Calculated properties

YHg (Pm-3m), neutral O at an interstitial site, 32-atom cell by r²SCAN => largest displacement of a host atom 0.635 Å
BN (boron nitride), 2D sheet by LDA => EA 1.53 eV